According to PET-OMat-S (machine-learned potential), Zr3TiAu4Al4 [C2/m] (remark: doubtful: the cell and its end members may not have kept one structure) has an alloy formation enthalpy from the P63/mmc parent compounds TiAuAl and ZrAuAl of 4.678 meV per atom.